| formula | symmetry | case | functional | remark | formation energy from the elements [eV atom⁻¹] | measured |
|---|---|---|---|---|---|---|
| WMoRuCo5 | C2, No. 5 | - | PET-OMat-S (machine-learned potential) | - | -0.06 | - |
| MgCd5S6 | C222 | - | PET-MAD-S 1.6 (machine-learned potential) | - | -0.97 | - |
| Ti3Co4Ag | P3m1, No. 156 | - | GGA-PBEsol | - | 0.15 | - |
| Fe2NiPd | P4/nmm, No. 129 | - | PET-OMat-S (machine-learned potential) | - | -0.03 | - |
| Sc9Al3N2 | P-3m1, No. 164 | - | mBEEF | doubtful: it includes the strain energy of another functional's geometry | -0.86 | - |
| NaGaCl3Br | P1, No. 1 | - | GGA-PBEsol | - | -1.37 | - |
| YTaGe | P4/nmm | - | r2SCAN+rVV10 | - | -0.69 | - |
| UAu2Sn | R-3m, No. 166 | - | GGA-PBEsol | - | -0.18 | - |
| In2Al3P5 | R3m, No. 160 | - | r²SCAN | - | -0.56 | - |
| Au3Cu3P2S8 | P1, No. 1 | - | PBEsol+D3 | doubtful: it includes the strain energy of another functional's geometry | -0.17 | - |
| ReNb2WSe8 | Pmm2, No. 25 | - | LDA | doubtful: it includes the strain energy of another functional's geometry | -0.72 | - |
| AgIn3Sb2Te2 | P-4m2, No. 115 | - | SCAN+rVV10 | - | -0.20 | - |
| Mg3HgS3Se | Amm2 | - | r²SCAN | - | -1.24 | - |
| CaNaAuGeS4 | C2, No. 5 | - | GGA-PBEsol | - | -0.89 | - |
| Ti7FeN2 | Fm-3m | - | rMS-RPBEl | not the ground state | -0.70 | - |
| Zr3Ni4Ge4 | Immm, No. 71 | - | r²SCAN | - | -0.77 | - |
| CdZnPbSe4 | I-4, No. 82 | - | PET-OMat-S (machine-learned potential) | - | -0.40 | - |
| MnAg3 | I4/mmm, No. 139 | - | GGA-PBEsol | not the ground state | 0.21 | - |
| Zr6AgAu | Pm-3, No. 200 | - | GGA-PBEsol | - | -0.23 | - |
| WMo2Ni | P4/mmm, No. 123 | - | r²SCAN | - | 0.17 | - |
| HfNi6Ge6 | P6/mmm | - | PET-OMat-S (machine-learned potential) | - | -0.33 | - |
| Ba2SrTi3O9 | Amm2 | - | GGA-PBEsol | - | -3.24 | - |
| HfPtSnS6 | Cm, No. 8 | - | r2SCAN+D3(BJ) | - | -0.96 | - |
| Ca4BiS2Cl | I4/mmm, No. 139 | - | LDA | doubtful: it includes the strain energy of another functional's geometry | -1.86 | - |
| Al2AsBi | I-42d | - | GGA-PBEsol | - | -0.14 | - |
| La4HfZrO10 | Amm2, No. 38 | - | LDA | doubtful: it includes the strain energy of another functional's geometry | -3.74 | - |
| SrCa2Cu9 | R-3m | - | r²SCAN | doubtful: it includes the strain energy of another functional's geometry | -0.06 | - |
| Ag2InGaSeTe3 | Cm, No. 8 | Cm atomic arrangement with 50% mixed pairs | r²SCAN | - | -0.37 | - |
| TaNbInB | P-3m1 | - | GGA-PBEsol | - | -0.42 | - |
| Ca4Zn2N2BiSb | P4/mmm, No. 123 | - | MACE-MPA-0 (machine-learned potential) | - | -0.74 | - |
| CuInTe2 | Pmn2_1, No. 31 | - | r2SCAN+D4 | doubtful: it includes the strain energy of another functional's geometry | -0.29 | CuInTe2 (I-42d): formation enthalpy = -107.1 kJ/mol, or -0.2775 eV/atom |
| MgSbF5 | Immm, No. 71 | - | GGA-PBEsol | - | -2.75 | - |